Simulation summary

When the reaction cyclo[C(CHCHO)CHCHCHCH]* → cyclo[C(CHCH)CHCHCHCH]* + O* on Rh(100) is calculated with r²SCAN+rVV10//rev-vdW-DF2 (remark: not checked against measurements), the ΔE_r (each adsorbed species calculated separately) is -0.09 eV.